Calculated properties

Crystal & Symmetry & Case & Method & Remark & Result & lab value \\
\hline
rhombohedral ordered Na0.5Li0.5TaO3 & R3 & -3% biaxial strain parallel to (10-10) & DFT-PBE & - & volume 11.2 Å³/atom & - \\
monoclinic In2GaAl3N3As3 & Cm & - & SevenNet-l3i5 (machine-learned potential) & - & shear modulus (Hill average) 25.36 GPa; Young's modulus (Hill average) 68.95 GPa; Poisson's ratio (Hill average) 0.359; Vickers hardness (empirical estimate) 3.829 GPa; longitudinal speed of sound in a polycrystal 4.899 km/s; transverse speed of sound in a polycrystal 2.294 km/s & - \\
monoclinic lead silicide (PbSi7) & Cm & - & DFT-PBEsol & - & mean distance from the Pb site to its 4 nearest neighbours 2.574 Å & - \\
orthorhombic sodium yttrium copper sulfide (NaY2CuS4) & Cmcm & - & DFT-PBEsol & - & hole mass (harmonic mean over directions) 0.640 m_e; shear modulus (Hill average) 32.22 GPa; Young's modulus (Hill average) 81.36 GPa & - \\
Li2SrGeS4 & I-42m & - & DFT-PBE & - & mean electron effective mass 0.42 m_e & - \\
tetragonal tantalum niobium vanadium nitride (TaNb4VN6) & P4/mmm & - & DFT-PBEsol & - & volume 10.2 Å³/atom & - \\
tetragonal rubidium cobalt fluoride (Rb3CoF5) & P4/mbm & - & PBE+U & - & largest spin moment on one atom 2.730 μB & - \\
orthorhombic Ga4Sb3Bi & Pmm2 & - & MACE-MPA-0 (machine-learned potential) & - & bulk modulus 48 GPa & - \\
InGaAl2Sb4 & Cm & - & DFT-r2SCAN & - & mean distance from the Sb site to its 4 nearest neighbours 2.713 Å & - \\
D022 TaAl3 & I4/mmm & - & revTPSS & doubtful: it includes the strain energy of another functional's geometry & formation energy -0.32 eV/atom & formation enthalpy -26.1 kcal/mol (298 K) \\
orthorhombic B3N2P & Imm2 & - & PET-OMAD-S (machine-learned potential) & - & lowest optical phonon at the zone centre (negative if imaginary) 369.3 cm⁻¹ & - \\
hexagonal Ge3Hf3N8 & P-6 & -3% biaxial strain parallel to (0001) & DFT-r2SCAN & - & volume 14.0 Å³/atom & - \\